Fe2Zr2Mg (No. 127) was studied in r2SCAN, where its density equals 5.80 g cm⁻³, its signed distance to the hull of all other phases (positive above) equals 149 meV/atom, its cohesive energy equals 4.46 eV atom⁻¹ and its DOS at E_F equals 0.89 per eV per atom.